| formula | space group | system | functional | remark | result |
|---|---|---|---|---|---|
| am-InGaZnO4 | - | O atom (bonded to 1 In, 1 Ga and 1 Zn; 3.56 Å from the defect) at an O vacancy holding one H (charge -1; as H on metal; the missing O was bonded to 2 Ga and 1 Zn; nearest metals Ga at 1.4 Å, Zn at 1.9 Å, Ga at 2.3 Å, Ga at 3.0 Å and Zn at 3.4 Å) | r²SCAN | such values missed their lab check; a learned potential made the glass; it may ionize in a larger cell; metals trap two of the electrons, and in HSE06 such forms are almost never as stable as charge +1 | quadrupole coupling C_Q of ¹⁷O 5.30 MHz; field-gradient asymmetry η 0.09 |
| surface-fluorinated β-Ga2O3(010), 11.6 F nm⁻² | - | reaction Ga(CF3COO)2* + F* → Ga vacancy + GaF(CF3COO)2(g) at a top Ga atom (originally bonded to 3 F and 2 O), 1.37 nm^2 surface supercell | HSE06-D3(BJ)//r²SCAN+rVV10 | not checked against measurements; the surface is metastable, as it has a lower form | desorption energy of the etch product 5.34 eV |
| GaN (wurtzite), Ca content 16.7% and Si content 16.7% of cation sites | - | (0001) film under +2% biaxial strain, one quasirandom Ga32Ca8Si8N48 supercell, lowest of the unconstrained polarization-reversal paths found, 48 f.u. reversed | DFT-LDA | not checked against measurements | switching barrier 76.4 meV per formula unit |
| HfZrO4 | Pc | hafnium-site antimony, total magnetization (μB): 1 for q = -2, 0 for q = -3, metastable minimum for q = -2 | r²SCAN | one charge is never the lowest (negative U); the same atoms are lower as another defect; such values missed their lab check | relaxation energy (charge -2, from the geometry of charge -3) 0.90 eV; Huang Rhys factor (charge -2, from the geometry of charge -3) 43; effective phonon energy (charge -2, along the -2/-3 configuration coordinate) 16 meV; relaxation energy (charge -3, from the geometry of charge -2) 1.14 eV; Huang Rhys factor (charge -3, from the geometry of charge -2) 47; effective phonon energy (charge -3, along the -2/-3 configuration coordinate) 20 meV |
| ZrHCl3 adsorbed on Al-terminated D023-ZrAl3(110) | - | - | rev-vdW-DF2 | - | shortest bond from adsorbate Zr to surface Al 2.96 Å; shortest bond from adsorbate Zr to surface Zr 2.98 Å; shortest bond from adsorbate Cl to surface Al 2.39 Å; shortest bond from adsorbate H to surface Al 1.75 Å; longest Zr-Cl bond length within the adsorbate 2.57 Å; Zr-H bond length within the adsorbate 2.01 Å |
| Si(100)-(2×1):H,OH with one of each on every dimer and all OH along the same edge of the row | - | Al atom (in C6H19AlN3; bonded to 3 N, and to O of the surface) of reacted Al(NMe2)3 (turned into C6H19AlN3 (with H from the slab, on O)), 0.85 nm⁻² coverage | PBEsol ΔSCF on r²SCAN+rVV10 geometries | its lab check passed, but had no case like this; the surface is metastable, as it has a lower form; its calibration, in a metal, may not carry over; other products may be lower | core-level Al 2p3/2 binding energy (from the vacuum level of the adsorbate-free surface, calibrated to one measured line) 77.83 eV |
| gaseous Co(CO)(NO)(py) | - | name: carbonyl(nitrosyl)(pyridine)cobalt | binary-encounter-Bethe (BEB) theory on Hartree-Fock orbitals with an ωB97M-V threshold | not checked against measurements; its ionization threshold is unsure; spin-contaminated | electron-impact ionization rate coefficient (Maxwellian electrons, kT = 2 eV) 8.1e-16 m³/s; electron-impact ionization rate coefficient (Maxwellian electrons, kT = 3 eV) 4.4e-15 m³/s; electron-impact ionization rate coefficient (Maxwellian electrons, kT = 5 eV) 2.3e-14 m³/s; electron-impact ionization rate coefficient (Maxwellian electrons, kT = 10 eV) 1.2e-13 m³/s |
| clean Si(001)-2×1 apart from a top layer of Ge | - | reaction SbH* → Sb* + H* (decomposition of an adsorbed fragment; the group's H moves to a surface Ge atom that is two bonds from its site) bridging the two atoms of one dimer (Ge and Ge), slab area 2.36 nm² per cell | HSE06-D3(BJ)//r²SCAN+rVV10 | not checked against measurements; the path was followed in a higher electronic state | reaction energy 0.01 eV |
| reaction CN* → C* + N* on Sc/Si-terminated ScSi(010) (axes c < a < b) | - | - | r²SCAN+rVV10//rev-vdW-DF2 | the same calculation in rev-vdW-DF2 missed its lab check | activation barrier from the adsorbed reactant 2.06 eV |
| amorphous In-Ga oxide (In:Ga = 1:2) | - | O atom (of a hydroxyl; neighbours Ga at 1.93 Å (which has 5 O), In at 2.41 Å (7 O); H at 0.971 Å; 0.97 Å from the defect) at interstitial H (charge +1; as a hydroxyl; nearest metals Ga at 2.3 Å, In at 2.7 Å, Ga at 3.1 Å, In at 3.3 Å and Ga at 3.3 Å) | r²SCAN | not checked against measurements; a learned potential made the glass; without the cell's charged background, about 0.2 eV higher per unit of positive charge; with the core hole its sign may differ | initial-state O 1s binding-energy shift (relative to its element's mean in the defect-free film) 1.04 eV; initial-state O 1s binding-energy shift (relative to the same atom without the defect) 1.29 eV |
| clean (100) facet of the cubic polymorph of TaN (distorted structure) | - | N atom (in C6H18N3Sn; bonded to 2 C and Sn, and to Ta of the surface; one of 2 alike) of reacted Sn(NMe2)4 (split into C6H18N3Sn (on Ta) and C2H6N (on Ta)), 0.65 nm⁻² coverage | r²SCAN ΔSCF on r²SCAN+rVV10 geometries | its lab check passed, but had no case like this; the thin slab distorts; the surface is metastable, as it has a lower form; the slab is probably too thin, so it may be 0.4 eV off; other products may be lower | core-level N 1s binding energy (from the Fermi level, calibrated to one measured line) 399.21 eV; core-level N 1s binding-energy shift (relative to the substrate's own line) 0.79 eV; initial-state part of the N 1s shift (relative to the substrate's own line) -0.31 eV; final-state (screening) part of the N 1s shift (relative to the substrate's own line) 1.10 eV |
| clean Ru(0001) surface | - | band of the antisymmetric C-H stretch of CH3 bonded to N (2 modes per cell) at the reacting site before the step NMe2* → MeN=CH2* + H* (earlier: NMe2 is adsorbed alone), supercell cross-section 1.0 nm² | GGA-PBEsol | not checked against measurements | infrared intensity (per cell, field normal to the surface) 0.0 km/mol |
| In-Ga-Zn oxide (amorphous, 1:2:1 metal atomic ratio) | - | Ga atom (bonded to 4 O; 3.87 Å from the defect) at an O vacancy holding one H (charge +1; as H on metal; the missing O was bonded to 1 In, 1 Ga and 1 Zn; nearest metals Ga at 1.8 Å, Zn at 2.3 Å, In at 2.6 Å, Ga at 3.2 Å and Zn at 3.3 Å) | HSE06 on r²SCAN geometries | such values missed their lab check; a learned potential made the glass | quadrupole coupling C_Q of ⁷¹Ga 22.8 MHz |
| AlH3(N(CH3)3) adsorbed on Al-terminated Al3Ti(110) precovered with 6.4 I per nm² | - | cell cross-section 1.4 nm^2 | rev-vdW-DF2 | this method missed its lab check on clean surfaces; an adsorbed state may be short-lived; the layer has a lower arrangement that the search missed | adsorption energy (negative if bound) -1.25 eV |
| gas-phase dissociative ionization e⁻ + CrO2(OiPr)2 → CrO2(OiPr)⁺ (rearranged) + OiPr + 2 e⁻ | - | - | B2GP-PLYP-D3(BJ)//ωB97X-D3(BJ) | not checked against measurements | thermochemical threshold energy at 0 K 11.60 eV |
| aqueous [Cr(C6H6O7)(H2O)4]⁺ | - | octahedral, quartet, ligand bound by 1 alcohol O and 1 carboxyl O, protonated at carboxyl O ×2; ligand, in any protonation state: citrate | ωB97M-V/SMD//B3LYP-D4 with no outer waters | - | HOMO energy -9.584 eV; LUMO energy (may be a diffuse state) 0.464 eV; continuum solvation energy -411.4 kJ/mol; dipole moment (about the center of mass) 18.75 D |
| SiF4 surface species on C54-TiSi2(131) with Si and Ti in the outermost layer (axis lengths a < b < c) | - | - | r²SCAN+rVV10//rev-vdW-DF2 | the same calculation in rev-vdW-DF2 missed its lab check on binding energies | harmonic free energy of adsorption at 10 Pa (200 °C) 0.48 eV; harmonic free energy of adsorption at 10 Pa (300 °C) 0.70 eV; harmonic free energy of adsorption at 10 Pa (400 °C) 0.91 eV |
| low quartz (SiO2) | - | silicon-site silver, net magnetization 1 μB (q = 0), 0 μB (q = -1) | r²SCAN | a lower electronic state was found; such energies were too low in their lab check | vertical emission energy if radiative (electron capture at charge 0) 4.03 eV; vertical photoionization energy (electron release from charge -1) 5.82 eV; vertical emission energy if radiative (hole capture at charge -1) 0.79 eV; vertical photoionization energy (hole release from charge 0) 2.58 eV |
| bare GaAs(110) | - | etch step *Ga + *AsH2 + HCl(g) → *Ga-Cl + AsH3(g) (HCl turning AsH2 into AsH3; once the site has reacted with 2 HCl), 1.35 nm² cell | HSE06-D3(BJ)//r²SCAN+rVV10 | its k-points omit Γ, so the gap may be too wide | calculated gap of the thin slab with its surface states (before the step) 2.06 eV; highest occupied level of the slab (before the step, relative to vacuum) -6.16 eV; lowest unoccupied level of the slab (before the step, relative to vacuum) -4.10 eV; calculated gap of the thin slab with its surface states (at the transition state) 2.05 eV; calculated gap of the thin slab with its surface states (after the step, with any gaseous product gone) 1.99 eV; highest occupied level of the slab (after the step, with any gaseous product gone, relative to vacuum) -6.54 eV |
| monoclinic HfO2 | - | magnesium-copper pair (Mg_Hf–Cu_i), charge 0, spin 1/2, about C1 symmetry, nucleus: Cu with 4 O at 1.90 to 1.95 Å, 1 Mg at 2.46 Å and 1 Hf at 2.65 Å, part of the defect and with the most spin | HSE | - | net spin on the atom (in its Voronoi cell) 0.664 electrons; net s spin on the atom (in its PAW sphere) 0.001 electrons; net p spin on the atom (in its PAW sphere) -0.005 electrons; net d spin on the atom (in its PAW sphere) 0.682 electrons |
| In-Ga-Zn oxide (amorphous, 2:1:3 metal atomic ratio) | - | O atom (bonded to 1 In, 1 Ga and 1 Zn; 3.33 Å from the defect) at an O vacancy holding one H (charge +1; as H on metal; the missing O was bonded to 2 In and 2 Zn; nearest metals Zn at 2.0 Å, In at 2.1 Å, In at 2.4 Å, Zn at 2.5 Å and Zn at 3.5 Å) | r²SCAN | not checked against measurements; a learned potential made the glass; without the cell's charged background, about 0.2 eV higher per unit of positive charge; with the core hole its sign may differ | initial-state O 1s binding-energy shift (relative to its element's mean in the defect-free film) -0.01 eV; initial-state O 1s binding-energy shift (relative to the same atom without the defect) 0.07 eV |
| O-vacancy defect near the interface of an amorphous La2O3 film on amorphous SiO2 | - | 2.4 Å into the amorphous La2O3 from interface 1, total charge 0, reaction: the O vacancy + H2 → 2 H on its cations | RPBE | one path at one site in one model; a lower spin state wasn't relaxed; not checked against measurements | energy of the final state relative to the neutral site alone and H2 in the gas -1.21 eV |
| hydroxylated ZnO (wurtzite) (0001), 5.6 bridging OH/nm^2 | - | reaction O-H* + Ta(NMe2)5 → O-Ta(NMe2)4* + HNMe2 (first ligand exchange), periodic surface cell, 1.08 nm² | RPBE//r²SCAN+rVV10 | r2SCAN+rVV10 missed its lab check on barriers; the polar slab has an unscreened field | activation barrier (from the adsorbed state) 0.24 eV; transition-state energy (relative to the separated reactants) 1.37 eV; reverse barrier (from the adsorbed products) 0.20 eV |
| the reaction Ru(Me-amd)2(CO)2* → Ru(Me-amd)(CO)2* + Me-amd* on Ru/Si-terminated CsCl-type RuSi(110) | - | Me-amd: N,N'-dimethylacetamidinate | harmonic transition-state theory on optB88-vdW//rev-vdW-DF2 | the same calculation in rev-vdW-DF2 missed its lab check on barriers; the path may rise further; only an estimate, as no saddle converged | log10 of the forward rate constant in s⁻¹ (200 °C) 7.4; log10 of the forward rate constant in s⁻¹ (300 °C) 8.2; log10 of the forward rate constant in s⁻¹ (400 °C) 8.8; log10 of the backward rate constant in s⁻¹ (300 °C, per site at unit coverages) -12.2; log10 of the reaction probability per collision from the gas (300 °C) -2.3 |
| gaseous SeH | - | name: selenium monohydride | G0W0@ωB97X-D3(BJ)//ωB97X-D3(BJ) | not checked against measurements | binding energy of occupied level 7 (counted from the highest, with levels of like energy grouped) 23.2 eV |
| polar orthorhombic (Pca21) HfO2 with La on 12.5% of the cation sites and compensating vacancies on 3.12% of the O sites | - | (111) film at 0% biaxial strain, one quasi-random Hf28La4O62 cell, lowest unconstrained path found for polarization reversal in 32 formula units | r²SCAN+rVV10 | not checked against measurements | switching barrier 101.6 meV per formula unit |
| a shorted capacitor of polar (Pca21) Hf0.5Zr0.5O2 (111) between Ru(0001) electrodes | - | 6 cation planes thick, ordered alloy, hcp Ru strained to fit the film, abrupt single-domain model, polarization counted from cubic fluorite, with Mo in place of all the outermost cations and 1 O added for each outermost cation at its top interface | PBEsol on r²SCAN+rVV10 geometries | not checked against measurements; rough, as the potential in the film isn't linear | difference between the polarities in the two interfaces' mean electron barrier (polarized up minus down) -0.14 eV |
| electron-impact dissociative ionization of gaseous Pt(OH)(Me-amd) to Pt(OH)⁺ and neutral Me-amd, with 2 electrons leaving | - | Me-amd: N,N'-dimethylacetamidinato | PBE0-D3(BJ)//ωB97X-D3(BJ) | not checked against measurements | thermochemical threshold energy at 0 K 12.99 eV |
| bare monoclinic ZrO2(-111) | - | Cl atom (in ClOS; bonded to S, and to Zr of the surface) of reacted SOCl2 (split into ClOS (on O and Zr) and Cl (on Zr)), coverage 0.75 per nm² | r²SCAN on r²SCAN+rVV10 geometries | other products may be lower | Bader charge of Cl (ground state) -0.46 e; Bader charge of Cl (with the core hole, counting its charge) 0.09 e; adsorbate's gain of Bader electrons with the core hole (which overstates the charge transfer) 0.27 |
| ordinary bond between two Si atoms with extra F close to where SiO2 meets the (001) face of silicon (interface model 2) | - | d_int = 1.9 Å (in Si, from interface #1) | HSE | one site in one model; this method missed its lab check | isotropic Si-29 hyperfine coupling of the atom with the most spin (charge state 0) -493.0 MHz |
| clean (10-10) surface of β-Si3N4 | - | Cl atom (bonded to Si of the surface) of reacted HCl (split into Cl (on Si) and H (on N)), 0.76 nm⁻² coverage | r²SCAN on r²SCAN+rVV10 geometries | other products may be lower | Bader charge of Cl (ground state) -0.76 e; Bader charge of Cl (with the core hole, counting its charge) 0.03 e; adsorbate's gain of Bader electrons with the core hole (which overstates the charge transfer) 0.21 |
| 4H-SiC | - | complex of carbon-site chlorine and silicon-site vanadium, on h-site C and h-site Si, spin moment 2 μB for charge 0 and 3 μB for charge -1, metastable state at charge 0 | r²SCAN + one-dimensional multiphonon theory with HSE06 coupling | the spin is unsure; depends on the cell's size; such values missed their lab check badly, and real capture can be far faster | direct multiphonon capture cross-section at 300 K (electron capture at charge 0) 3.2e-14 cm² |